| formula | symmetry | system | functional | remark | result |
|---|---|---|---|---|---|
| CoGa3 | P42/mnm | +2% uniaxial strain along [100] | GGA-PBE | - | average DOS within approximately ±0.4 eV of the Fermi level 0.395 states/eV per atom; ΔE vs. the undeformed cell 3.153 meV per atom; axial stress under uniaxial loading (tensile positive) 3.136 GPa |
| Ti3TaO8 | P2/m | on the lattice of Ti3VO8 | GGA-PBE | doubtful | average DOS within approximately ±0.4 eV of the Fermi level 0.344 states/eV per atom; spin polarization near the Fermi level 19.21 % |
| ordered W0.5Mo0.5S2 | Pm | - | PBE+D3(BJ) | - | average DOS within approximately ±0.4 eV of the Fermi level 0.310 states/eV per atom |
| ordered Hf0.25Ti0.75Si2 | C222 | - | vdW-DF-cx | - | average DOS within approximately ±0.4 eV of the Fermi level 0.351 states/eV per atom |
| NbWMo2S8 | Pmm2 | - | optB88-vdW | - | average DOS within approximately ±0.4 eV of the Fermi level 0.228 states/eV per atom |
| La2FeO4 | Fmmm | - | r²SCAN | not the ground state | average DOS within approximately ±0.4 eV of the Fermi level 0.209 states/eV per atom; maximum atom-resolved spin moment 3.489 μ_B |
| Pd3Co5Si8 | Cm | - | GGA-PBE | - | average DOS within approximately ±0.4 eV of the Fermi level 0.337 states/eV per atom |
| AuPdSn2 | P-31m | - | LAK | doubtful | average DOS within approximately ±0.4 eV of the Fermi level 0.310 states/eV per atom |